DFT results

ωB97M-V//PBE0-D3(BJ) run on gas-phase reaction Ru(MeCp)2 → Ru(cyclo[C(CH2)CHCHCHCH])(MeCp) + H (remark: not checked against measurements) finished: reaction enthalpy at 298 K = 387.2 kJ/mol
rev-vdW-DF2 run on Si substituting for one Pd atom at a depth of 1.9 Å in Pd(100) finished: height of Si above the clean surface's top atoms = -1.81 Å, displacement of Si from the lattice site = 0.13 Å, distance from Si to the nearest Pd = 2.59 Å, Bader charge of Si = 0.78 e, largest displacement of a host atom = 0.07 Å
CCSD(T)//ωB97X-D3(BJ) run on gas-phase protolysis MoCp(CO)2(NO) + HI → MoI(CO)2(NO) + CpH (remark: the same calculation in ωB97M-V missed its lab check on transition metals' reaction enthalpies) finished: reaction enthalpy at 298 K = 101.9 kJ/mol
CCSD(T)//ωB97X-D3(BJ) run on gaseous SiHCl3, name: trichlorosilane (TCS) (remark: not checked against measurements) finished: anion vertical detachment energy = 2.62 eV
DD-RSH-CAM run on HfZrO4 (P-1), interstitial Ta, an ordered alloy (remark: a lower state may be missing; spin-orbit coupling matters here, and is left out; less sure for a partly filled d or f shell; an unsure finite-size correction; this method missed its lab check) finished: transition level above valence band (+5/+4) = 2.77 eV, transition level below conduction band (+5/+4) = 3.74 eV
r2SCAN + SOC + Boltzmann transport with a constant mean free path run on intermetallic Hf₂Pd (#139), r2SCAN structure (remark: the same calculation in r2SCAN missed its lab check) finished: ordinary weak-field Hall coefficient at 295 K (negative if electron-like) (field along a) = 2.42 ×10⁻¹⁰ m³/C, ordinary weak-field Hall coefficient at 295 K (negative if electron-like) (field along c) = -0.981 ×10⁻¹⁰ m³/C, ordinary weak-field Hall coefficient at 295 K (negative if electron-like) (averaged over directions) = 1.29 ×10⁻¹⁰ m³/C
transition-state theory on optB88-vdW//r2SCAN+rVV10 (no better than guessing on published processes) run on bare Mo(110) vs. β-Si₃N₄(0001) (6.0 nm⁻² OH, 6.0 nm⁻² NH), initial uptake of MoO2Cl2 after the inhibitor (dimethylamino)trimethylsilane (100 Pa; a full layer wherever it stays), precursor at 10 Pa (remark: r2SCAN+rVV10 missed its lab check on sticking probabilities; first steps on ideal surfaces, not a film's selectivity; the slab has a lower form; this approach missed its lab check on selectivity; uptake on Mo(110) may be too high; uptake on hydroxylated Si3N4 is rough) finished: log10 of the uptake rate on Mo(110) over that on hydroxylated Si3N4 (250 °C) = 12.0, log10 of the uptake rate on Mo(110) over that on hydroxylated Si3N4 (400 °C) = 10.3, log10 of the uptake rate on Mo(110) over that on hydroxylated Si3N4 (550 °C) = 9.1
r²SCAN run on a-In–Ga–Zn–O with cation ratio In:Ga:Zn = 1:1:4, O atom (bonded to 3 In and 1 Ga; 3.26 Å from the defect) at interstitial H (charge -1; as a hydroxyl; nearest metals Zn at 2.3 Å, In at 2.6 Å, Ga at 2.7 Å, In at 2.8 Å and Ga at 2.8 Å) (remark: not checked against measurements; a learned potential made the glass; it may ionize in a larger cell; metals trap two of the electrons, and in HSE06 such forms are almost never as stable as charge +1; without the cell's charged background, about 0.2 eV higher per unit of positive charge; with the core hole its sign may differ) finished: initial-state O 1s binding-energy shift (relative to its element's mean in the defect-free film) = 0.06 eV, initial-state O 1s binding-energy shift (relative to the same atom without the defect) = -0.05 eV
DFT-LDA run on zinc blende Al0.67Sc0.33N with B on 8.33% of the cation sites, stress-free, one quasi-random Al28Sc16B4N48 cell (remark: not checked against measurements) finished: energy relative to the wurtzite phase = 115.7 meV per formula unit
r2SCAN molecular dynamics run on bare Pt(111) surface, one impact of a neutral 14.3 eV Xe atom, incident at 45° from the normal, on a line that passes 1.08 Å from Pt at the top and 1.87 Å from Pt at the top, slab at 0 K, depths below the host's highest atom, negative above it (remark: one trajectory, not a mean) finished: kinetic energy of the projectile (at 1.3 fs) = 14.37 eV, kinetic energy of the projectile (at 16.5 fs) = 14.41 eV, kinetic energy of the projectile (at 30.6 fs) = 14.42 eV, kinetic energy of the projectile (at 44.8 fs) = 14.28 eV, kinetic energy of the projectile (at 59 fs) = 13.64 eV, kinetic energy of the projectile (at 73.9 fs) = 11.92 eV
GGA-PBEsol run on antipolar orthorhombic Pbca HfO₂ with a nickel cation fraction of 3.12% and a compensating oxygen-vacancy concentration of 1.56% of O sites, stress-free, one quasi-random Hf31NiO63 cell (remark: not checked against measurements) finished: energy relative to the polar Pca21 phase = -8.1 meV per formula unit
a collision-limit estimate on PBE0-D3(BJ) run on the gas-phase reaction GaH3(PMe3) → GaH3 + PMe3 (remark: not checked against measurements) finished: log10 of an upper bound on the high-pressure rate constant in s⁻¹ (200 °C) = 5.1, log10 of an upper bound on the high-pressure rate constant in s⁻¹ (300 °C) = 7.2, log10 of an upper bound on the high-pressure rate constant in s⁻¹ (400 °C) = 8.6